compound & case & theory & remark & result \\
\hline
amorphous SiO2 of ordinary density, built by bond switching & reaction Si-O + H2 → Si-H + H-O of one molecule with one Si-O bond, at one 1.64 Å bond picked for a low transition state, with the attacked Si bonded to 4 O, and the leaving O to 2 Si at an angle of 129° to the bond & transition-state theory on r²SCAN+rVV10 & not checked against measurements; the glass is a bond-switching model; no tunnelling or back reaction & log10 of the prefactor in s⁻¹ (including the zero-point term, 25 °C) 11.2; log10 of the rate constant in s⁻¹ (once the molecule is beside the bond, 400 °C) -4.7; log10 of the rate per bond in s⁻¹ (in equilibrium with the gas at 1 bar, 400 °C) -8.8; log10 of the prefactor in s⁻¹ (including the zero-point term, 400 °C) 11.1; log10 of the rate constant in s⁻¹ (once the molecule is beside the bond, 900 °C) 1.9; log10 of the rate per bond in s⁻¹ (in equilibrium with the gas at 1 bar, 900 °C) -2.2 \\
phosphosilicate glass with one P to eight Si (modelled as Si32P4O74) & reaction P-O + HBr → P-Br + H-O of one molecule with one P-O bond, at one 1.56 Å bond picked as typical, with the attacked P bonded to 4 O, and the leaving O to 1 P and 1 Si at an angle of 127° to the bond & transition-state theory on r²SCAN+rVV10 & not checked against measurements; the glass is a bond-switching model; other bonds change too; the highest of 2 saddles; a higher saddle may lie on the way; no tunnelling or back reaction & log10 of the prefactor in s⁻¹ (including the zero-point term, 900 °C) 11.4 \\
InGaZnO$_{4}$ (amorphous) & reaction In-O + NH3 → In-NH2 + H-O of one molecule with one In-O bond, single 2.12 Å bond chosen for low E$_{TS}$, 6 O around the attacked In, 1 Zn and 2 In around the leaving O, whose other bonds make 116° and 138° with this one & transition-state theory on r²SCAN+rVV10 & not checked against measurements; a learned potential made the glass; other bonds change too; includes the molecule's move from another atom, where it may react more easily; no tunnelling or back reaction & log10 of the prefactor in s⁻¹ (including the zero-point term, 25 °C) 14.6; log10 of the prefactor in s⁻¹ (including the zero-point term, 400 °C) 13.7; log10 of the prefactor in s⁻¹ (including the zero-point term, 900 °C) 13.5 \\
organosilicate glass (SiCOH) with one methyl group to each Si (modelled as Si22C22O33H66) & reaction Si-CH3 + H2S → Si-SH + CH4 of one molecule with one Si-CH3 bond, at one 1.84 Å bond picked for a low transition state, with the attacked Si bonded to 3 O and 1 C, and the leaving C to 3 H and 1 Si at angles of 111°, 111° and 112° to the bond & transition-state theory on r²SCAN+rVV10 & not checked against measurements; the glass is a bond-switching model; no tunnelling or back reaction & log10 of the prefactor in s⁻¹ (including the zero-point term, 25 °C) 12.0; log10 of the rate constant in s⁻¹ (once the molecule is beside the bond, 400 °C) -5.6; log10 of the rate per bond in s⁻¹ (in equilibrium with the gas at 1 bar, 400 °C) -9.0; log10 of the prefactor in s⁻¹ (including the zero-point term, 400 °C) 11.6; log10 of the rate constant in s⁻¹ (once the molecule is beside the bond, 900 °C) 1.6; log10 of the rate per bond in s⁻¹ (in equilibrium with the gas at 1 bar, 900 °C) -2.7 \\
borosilicate glass with four B to 15 Si (modelled as Si30B8O72) & reaction Si-O + HCl → Si-Cl + H-O of one molecule with one Si-O bond, at one 1.62 Å bond picked for a low transition state, with the attacked Si bonded to 4 O, and the leaving O to 2 Si at an angle of 127° to the bond & transition-state theory on r²SCAN+rVV10 & not checked against measurements; the glass is a bond-switching model; rough, as the saddle's unstable mode wasn't resolved; no tunnelling or back reaction & log10 of the prefactor in s⁻¹ (including the zero-point term, 900 °C) 11.1 \\
Si$_{2}$N$_{2}$O (amorphous) & reaction Si-N + H2S → Si-SH + H-N of one molecule with one Si-N bond, for one 1.72 Å bond between the attacked Si (bound to 1 O, 3 N) and the leaving N (bound to 3 Si, at 87° and 122° to the bond), selected for a low-energy transition state & transition-state theory on r²SCAN+rVV10 & not checked against measurements; a learned potential made the glass; rough, as the saddle's unstable mode wasn't resolved; the attacked bond doesn't fully break; no tunnelling or back reaction & log10 of the prefactor in s⁻¹ (including the zero-point term, 25 °C) 12.5; log10 of the rate constant in s⁻¹ (once the molecule is beside the bond, 400 °C) 6.0; log10 of the rate per bond in s⁻¹ (in equilibrium with the gas at 1 bar, 400 °C) -5.5; log10 of the prefactor in s⁻¹ (including the zero-point term, 400 °C) 12.5; log10 of the rate constant in s⁻¹ (once the molecule is beside the bond, 900 °C) 8.7; log10 of the rate per bond in s⁻¹ (in equilibrium with the gas at 1 bar, 900 °C) -1.3 \\
As$_{2}$Se$_{3}$ (amorphous) & reaction As-Se + NH3 → As-NH2 + H-Se of one molecule with one As-Se bond, a single typical 2.42 Å bond between the attacked As (bound to 3 Se) and the leaving Se (bound to 2 As, bond angle 100°) & transition-state theory on r²SCAN+rVV10 & not checked against measurements; a learned potential made the glass; no tunnelling or back reaction & log10 of the prefactor in s⁻¹ (including the zero-point term, 900 °C) 12.8 \\
non-crystalline SiO$_{2}$ with 1 mol of OH per 6 mol of Si (simulation cell Si$_{36}$O$_{75}$H$_{6}$) & reaction Si-O + H2S → Si-SH + H-O of one molecule with one Si-O bond, a single typical 1.61 Å bond between the attacked Si (bound to 4 O) and the leaving O (bound to 2 Si, bond angle 150°) & transition-state theory on r²SCAN+rVV10 & not checked against measurements; the glass is a bond-switching model; no tunnelling or back reaction & log10 of the prefactor in s⁻¹ (including the zero-point term, 25 °C) 10.1; log10 of the rate constant in s⁻¹ (once the molecule is beside the bond, 400 °C) -9.3; log10 of the rate per bond in s⁻¹ (in equilibrium with the gas at 1 bar, 400 °C) -12.6; log10 of the prefactor in s⁻¹ (including the zero-point term, 400 °C) 10.5; log10 of the rate constant in s⁻¹ (once the molecule is beside the bond, 900 °C) -0.8; log10 of the rate per bond in s⁻¹ (in equilibrium with the gas at 1 bar, 900 °C) -5.1 \\